formula  symmetry  method  result
NiPdV2O8  P-3m1  r²SCAN+U  gap slope with pressure 5.9 meV/GPa; calculated gap slope with log volume -0.69 eV; calculated least direct gap slope with log volume -0.89 eV; log moment slope with log volume -0.10; hydrostatic bulk modulus 116 GPa
CaRh2Ge  P63/mmc  r²SCAN  electrons per atom (filled shells, Rh 4d) 8.5; band centre from the Fermi level (filled shells, Rh 4d) -2.30 eV; electrons per atom (filled shells, Ge 4s) 1.4; band centre from the Fermi level (filled shells, Ge 4s) -9.33 eV; electrons per atom (filled shells, Ge 4p) 2.8; band centre from the Fermi level (filled shells, Ge 4p) -3.83 eV
Ba3In4O9  R32, no. 155  r²SCAN  mean electron mass 0.28 m_e
InSn2Bi  P4/mmm, no. 123  r²SCAN+rVV10  interband ε2 (3 eV) 9.6; interband ε2 (5 eV) 1.9
Ca2GaAl2  C2/m  r²SCAN  volume 24.1 Å³/atom
Fe2Pd3Au3  Pmmm, no. 47  r²SCAN  mean Bader charge (Fe) 0.87 e; mean Bader charge (Pd) -0.20 e; mean Bader charge (Au) -0.38 e
Sc4RhAu2Zn  R-3m, no. 166  r²SCAN  states at the Fermi level 0.61 per eV per atom
BaNb2Xe5F22  Fmmm, no. 69  r²SCAN  gap slope with pressure -88.0 meV/GPa; calculated gap slope with log volume 1.52 eV; hydrostatic bulk modulus 17.3 GPa